First-principles data

| compound | space group | method | formation energy [eV atom⁻¹] |
|---|---|---|---|
| Sr3Ag4Si2 | C2/m | DFT (r2SCAN) | -0.33 |
| ReAl$_6$ | Cmcm, #63 | DFT (r2SCAN) | -0.21 |
| K$_2$Mn$_3$Br$_8$ | C2/m, #12 | r2SCAN+U+rVV10 | -1.47 |
| V$_5$Mn$_4$Ga | P4/mmm, #123 | DFT (r2SCAN) | -0.21 |